Computed values

| compound | symmetry | system | theory | result |
|---|---|---|---|---|
| Ag2ZnSiO4 | Pc | temperature: 300 | Boltzmann equation in PET-MAD, on a structure that the potential relaxed and DFT didn't | phonon ⟨Γ/ω⟩ at 300 K (MLIP, BTE) 8.15 % |
| Ba2GeSe | Cmcm | temperature: 300 | Boltzmann equation in PET-MAD, on a structure that the potential relaxed and DFT didn't | phonon ⟨Γ/ω⟩ at 300 K (MLIP, BTE) 1.59 %; ratio of coherences' conductivity κ$_{C}$ to total lattice thermal conductivity at 300 K (Boltzmann equation, machine-learned force field) 3.04 %; four-phonon scattering rate normalized to the total rate for heat-carrying phonons at 300 K (BTE with MLP force constants) 9.6 %; phonon mean-free-path at a normalised accumulated thermal conductivity of 0.5 at 300 K (Peierls–Boltzmann equation, ML interatomic potential) 24.0 nm |
| Pd$_{2}$Ac$_{5}$O$_{12}$ | #12 | temperature: 300 | Boltzmann equation in PET-OMat, on a structure that the potential relaxed and DFT didn't | phonon ⟨Γ/ω⟩ at 300 K (MLIP, BTE) 1.34 %; ratio of coherences' conductivity κ$_{C}$ to total lattice thermal conductivity at 300 K (Boltzmann equation, machine-learned force field) 4.35 %; four-phonon scattering rate normalized to the total rate for heat-carrying phonons at 300 K (BTE with MLP force constants) 4.2 %; phonon mean-free-path at a normalised accumulated thermal conductivity of 0.5 at 300 K (Peierls–Boltzmann equation, ML interatomic potential) 52.6 nm |
| MoY$_{3}$O$_{6}$ | #206 | temperature: 300 | Boltzmann equation in PET-OMat, on a structure that the potential relaxed and DFT didn't | phonon ⟨Γ/ω⟩ at 300 K (MLIP, BTE) 1.10 %; ratio of coherences' conductivity κ$_{C}$ to total lattice thermal conductivity at 300 K (Boltzmann equation, machine-learned force field) 5.00 %; four-phonon scattering rate normalized to the total rate for heat-carrying phonons at 300 K (BTE with MLP force constants) 2.0 %; phonon mean-free-path at a normalised accumulated thermal conductivity of 0.5 at 300 K (Peierls–Boltzmann equation, ML interatomic potential) 146.4 nm |
| β-As$_{2}$Te$_{3}$ | #166 | temperature: 300 | Boltzmann equation in PET-MAD, on a structure that the potential relaxed and DFT didn't | phonon ⟨Γ/ω⟩ at 300 K (MLIP, BTE) 14.29 % |
| BeY$_{2}$O$_{4}$ | #62 | temperature: 300 | Boltzmann equation in PET-MAD, on a structure that the potential relaxed and DFT didn't | phonon ⟨Γ/ω⟩ at 300 K (MLIP, BTE) 11.20 % |
| Nb$_{2}$Ce$_{5}$O$_{12}$ | #12 | temperature: 300 | Boltzmann equation in PET-OMat, on a structure that the potential relaxed and DFT didn't | phonon ⟨Γ/ω⟩ at 300 K (MLIP, BTE) 2.46 %; ratio of coherences' conductivity κ$_{C}$ to total lattice thermal conductivity at 300 K (Boltzmann equation, machine-learned force field) 9.51 %; four-phonon scattering rate normalized to the total rate for heat-carrying phonons at 300 K (BTE with MLP force constants) 4.0 %; phonon mean-free-path at a normalised accumulated thermal conductivity of 0.5 at 300 K (Peierls–Boltzmann equation, ML interatomic potential) 35.4 nm |
| Bi$_{2}$O$_{6}$S | #15 | temperature: 300 | Boltzmann equation in PET-MAD, on a structure that the potential relaxed and DFT didn't | phonon ⟨Γ/ω⟩ at 300 K (MLIP, BTE) 8.80 % |
| FeLaTeO$_{6}$ | #163 | temperature: 300 | Boltzmann equation in PET-OMat, on a structure that the potential relaxed and DFT didn't | phonon ⟨Γ/ω⟩ at 300 K (MLIP, BTE) 1.47 %; ratio of coherences' conductivity κ$_{C}$ to total lattice thermal conductivity at 300 K (Boltzmann equation, machine-learned force field) 4.90 %; four-phonon scattering rate normalized to the total rate for heat-carrying phonons at 300 K (BTE with MLP force constants) 4.7 %; phonon mean-free-path at a normalised accumulated thermal conductivity of 0.5 at 300 K (Peierls–Boltzmann equation, ML interatomic potential) 23.2 nm |
| Sb2TeSe2 | R-3m | temperature: 300 | Boltzmann equation in PET-MAD, on a structure that the potential relaxed and DFT didn't | phonon ⟨Γ/ω⟩ at 300 K (MLIP, BTE) 13.94 % |
| Cr$_{2}$Cu$_{5}$O$_{10}$ | #2 | temperature: 300 | Boltzmann equation in PET-OMat, on a structure that the potential relaxed and DFT didn't | phonon ⟨Γ/ω⟩ at 300 K (MLIP, BTE) 18.06 % |